Simulation summary

PET-OMAD-S (machine-learned potential) run on Al2NP [P3m1], at 3 GPa finished: cell volume per atom = 14.6 Å^3/atom
PBE run on CoCuSnBi [P3m1] finished: cell volume per atom = 19.3 Å^3/atom